- ScPt5Pd2 (C2/m), Au-on-Pt substitution (Au_Pt) (next to 8 Pt and 4 Sc), 1 in 20: PET-OMat-S (machine-learned potential) substitution energy 0.56 eV
- FeCoPt2 (I4/mmm): EAM (force field) volume 12.8 Å³ per atom